First-principles data

When a sheet of BiSbSTe2 is calculated with hybrid DFT (HSE06), the ionization potential (IP) is 5.54 eV.
We ran DFT (r2SCAN) on the Zr<sub>Hf</sub> defect in ordered Hf<sub>0.2</sub>Ti<sub>0.8</sub>N in R-3m (1 in 4) and found that its unit-cell parameter a is 3.044 Å, its unit cell dimension c is 37.17 Å, its average distance from the impurity site to the 6 nearest atoms is 2.238 Å and its relative change in volume per atom is 0.162 %.